Computed values

Formula & Functional & Remark & Allen–Feldman thermal conductivity κAF at 300 K [W/m-K] & Thermal diffusivity α at 300 K [mm²/s] \\
\hline
amorphous In65Sn35 oxide & r2SCAN+rVV10 & a learned potential made the glass; this method failed its lab check; its conductivities tend to be low & 0.778 & 0.318 \\